## TiIr2O6 [P-42_1m]
DFT-r2SCAN results
remark: the magnetic order is undecided
largest atomic magnetic moment: 0.22 μ_B
saturation magnetisation μ_0M_s: 0.09 T
absolute value of the spin polarization at EF: 5 %
energy of the lowest non-ferromagnetic order relative to the ferromagnetic state: -1 meV per magnetic atom

## Bi2FeO5 [P42_12]
r2SCAN+U results
largest atomic magnetic moment: 2.91 μ_B
saturation magnetisation μ_0M_s: 0.34 T
absolute value of the spin polarization at EF: 100 %
energy of the lowest non-ferromagnetic order relative to the ferromagnetic state: 5 meV per magnetic atom

## CrFeP [P-62m]
DFT-r2SCAN results
magnetization M: 0.00 μB per atom

## Sc6V6C2NH [Ima2]
DFT-r2SCAN results
remark: the magnetic order is undecided
magnetization M: 0.04 μB per atom

## LiFe3Mo2O8 [C2/m]
r2SCAN+U results
largest atomic magnetic moment: 3.93 μ_B
saturation magnetisation μ_0M_s: 0.00 T
energy of the lowest non-ferromagnetic order relative to the ferromagnetic state: -275 meV per magnetic atom

## ScMnInBi3 [P4/mbm]
r2SCAN+rVV10 results
volume per atom: 25.4 Å³/atom

## CTeO5 [P4/nmm]
r2SCAN+rVV10 results
volume per atom: 14.1 Å³/atom

## ScZrN [R3m]
DFT-r2SCAN results
remark: the magnetic order is undecided
largest atomic magnetic moment: 0.32 μ_B
saturation magnetisation μ_0M_s: 0.00 T
absolute value of the spin polarization at EF: 0.00 %
energy of the lowest non-ferromagnetic order relative to the ferromagnetic state: -2 meV per magnetic atom

## TiV2O4 [P-3m1]
r2SCAN+U results
ΔHf: -2.52 eV per atom

## MnGa [I4_1/amd], (001) surface plane
DFT-r2SCAN results
work function φ: 4.47 eV

## LaFeGa4Ge2 [P4/mmm]
DFT-r2SCAN results
calculated energy band gap: 0.00 eV

## NbMnSi [P-62m]
DFT-PBEsol results
magnetization M: 0.00 μB per atom

## BiRuTaO7 [P2_1]
r2SCAN+rVV10 results
ρ_calc: 7.83 g cm⁻³
energy above the lowest-energy combination of other phases: 63 meV per atom
atomisation energy per atom: 5.55 eV per atom
density of states at the Fermi level: 0.13 per eV per atom

## Li2PtH6 [Fm-3m]
DFT-r2SCAN results
net Bader charge of hydrogen: -0.28 e

## MoMnAl2Ge2 [C2]
DFT-r2SCAN results
largest atomic magnetic moment: 2.81 μ_B
saturation magnetisation μ_0M_s: 0.00 T
absolute value of the spin polarization at EF: 0.00 %
energy of the lowest non-ferromagnetic order relative to the ferromagnetic state: -55 meV per magnetic atom

## Fe2WO6 [R3m], transition: Néel
HSE06 fit to orders results
paramagnetic Curie temperature θp by energy-mapping analysis with HSE06: -1071 K

## Cu2VO3 [P1]
r2SCAN+U results
largest atomic magnetic moment: 1.41 μ_B
saturation magnetisation μ_0M_s: 0.17 T
energy of the lowest non-ferromagnetic order relative to the ferromagnetic state: -26 meV per magnetic atom

## chalcopyrite-ordered Ga2SbAs
QSGW with the vertex results
fundamental gap from vertex-corrected quasiparticle self-consistent GW: 1.20 eV
Eg^dir (QSGW + vertex): 1.20 eV
experiment: GaAs0.5Sb0.5 (alloy, F-43m): band gap 0.81 eV

## V3AlBi [R3m]
r2SCAN+rVV10 results
remark: the magnetic order is undecided
largest atomic magnetic moment: 2.00 μ_B
saturation magnetisation μ_0M_s: 0.05 T
absolute value of the spin polarization at EF: 59 %

## CoGaNbO6 [Pna2_1]
r2SCAN+U results
calculated energy band gap: 1.14 eV

## hexagonal Mn5Ge3 [P6_3/mcm], (10-12) surface plane
DFT-PBEsol results
work function φ: 4.57 eV

## VOSe [C2/m]
r2SCAN+rVV10 results
ΔHf: -1.72 eV per atom

## MnGeBO5 [Cmme]
r2SCAN+U results
ΔHf: -2.05 eV per atom

## MgZn2CoTe4 [I-42m]
DFT-r2SCAN results
B0: 46 GPa

## In2GeSe [I-42d]
r2SCAN+rVV10 results
ΔHf: -0.31 eV per atom

## Sr2YFe3O8 [P4/mmm]
DFT-r2SCAN results
ΔHf: -2.56 eV per atom

## MoGa2B [P-1]
DFT-r2SCAN results
ΔHf: -0.12 eV per atom

## Hf2Zr2CN3 [R-3m]
DFT-r2SCAN results
modulus of elasticity in shear: 175 GPa
Young's modulus of elasticity: 429 GPa

## Cd2TeSe [R3m], reaction: release_Se
the RPA on a reaction (on r2SCAN's orbitals) results
RPA reaction energy for release of solid Se: 1.36 eV per Se atom

## Zn2OSe [P2_1]
r2SCAN+rVV10 results
ΔHf: -1.20 eV per atom

## AcFe2Ge2 [C2/m]
r2SCAN+DMFT at 600 K with a fixed double counting, paramagnetic results
band gap of the paramagnetic state from DMFT: 0.0 eV
largest instantaneous local magnetic moment along one axis from DMFT: 2.34 μ_B
maximum persistent local magnetic moment along one axis in the paramagnetic state (DMFT): 1.76 μ_B

## Al6WO12 [P-1]
DFT-HSE06 results
magnetization M: 0.00 μB per atom